Calculated properties

Calculations on Rh5Ho2B4 (space group Fmmm, no. 69) with r²SCAN+rVV10 (remark: 4f moments left out) yield a net moment of 0.00 μB per atom.
With r²SCANh, we obtain for BaTiO3 (space group Amm2) a net moment of 0.00 μB per atom.
With r²SCAN+rVV10, we obtain for BiPt2La4 (space group I-42d, no. 122) a net moment of 0.00 μB per atom.
Calculations on Ti3ZrN4 (space group R-3m, no. 166) with r²SCAN yield a net moment of 0.00 μB per atom.
Calculations on Sn2Sr3O7 (space group Cmc21, no. 36) with HSE06 yield a net moment of 0.00 μB per atom.
Calculations on Mg2Pd5Sn (space group Pbam) with r²SCAN yield a net moment of 0.00 μB per atom.
Calculations on MgZn2Te3 (space group Cmc21) with r²SCAN+rVV10 yield a net moment of 0.00 μB per atom.
Calculations on Al4Pt2Co (space group R-3m, no. 166) with GGA-PBEsol yield a net moment of 0.00 μB per atom.
With r²SCAN, we obtain for Ta4Ba3O12 (space group Im-3m, no. 229) a net moment of 0.00 μB per atom.
Calculations on Na2Ti3Cl8 (space group R-3m) with r²SCAN+U (remark: the magnetic order is undecided) yield a net moment of 0.15 μB per atom.
With r²SCAN+U, we obtain for UCa2F8 (space group I4/mmm, no. 139) (remark: the magnetic order is undecided) a net moment of 0.18 μB per atom.
With HSE06, we obtain for Nb2Ti2BaO6 (space group I4/mmm, no. 139) a net moment of 0.00 μB per atom.
Calculations on Cd5TeS4 (space group I-4, no. 82) with r²SCAN+rVV10 yield a net moment of 0.00 μB per atom.
With HSE06+D3, we obtain for Sb8Se3S9 (space group P-1) a net moment of 0.00 μB per atom.
Calculations on perovskite LuLaO3 with r²SCANh yield a net moment of 0.00 μB per atom.
With GGA-PBEsol, we obtain for Nb4CrSi3 (space group I4/mcm) a net moment of 0.00 μB per atom.
Calculations on pyrite-type CdS2 with HSE06 yield a net moment of 0.00 μB per atom.
With r²SCAN+rVV10, we obtain for HgCs2Te (space group Fm-3m, no. 225) a net moment of 0.00 μB per atom.
With HSE06, we obtain for ScAuO2 (space group R-3m, no. 166) a net moment of 0.00 μB per atom.
With r²SCAN+U, we obtain for FeNaF3 (space group Pnma, no. 62) a net moment of 0.00 μB per atom.
Calculations on ZrNiAl (space group P-62m) with r²SCAN yield a net moment of 0.00 μB per atom.
Calculations on antiperovskite Nd3InN (space group Pm-3m) with r²SCAN (remark: 4f moments left out) yield a net moment of 0.00 μB per atom.
With r²SCAN, we obtain for RuNiZr2 (space group Fm-3m, no. 225) a net moment of 0.00 μB per atom.
With HSEsol, we obtain for Tl2SeBr2Cl4 (space group I4/m, no. 87) a net moment of 0.00 μB per atom.
Calculations on Pr2Pd3Ge5 (space group Ibam) with r²SCAN (remark: 4f moments left out) yield a net moment of 0.00 μB per atom.
Calculations on Ta2AlC MAX phase (space group P63/mmc) with r²SCAN yield a net moment of 0.00 μB per atom.
With r²SCAN, we obtain for Co7Ge (space group Cmmm, no. 65) a net moment of 1.51 μB per atom.
Calculations on SnAsTe3 (space group R3m, no. 160) with optB88-vdW yield a net moment of 0.00 μB per atom.
With r²SCAN+rVV10, we obtain for DyHCl2 (space group P63/mmc, no. 194) (remark: 4f moments left out) a net moment of 0.00 μB per atom.
Calculations on Cu5CsSe3 (space group Pmma, no. 51) with r²SCAN yield a net moment of 0.00 μB per atom.
With r²SCAN, we obtain for Ba3SeO6 (space group C2/m, no. 12) a net moment of 0.00 μB per atom.
With LDA, we obtain for Ga4Ag4Sr3 (space group Immm, no. 71) a net moment of 0.00 μB per atom.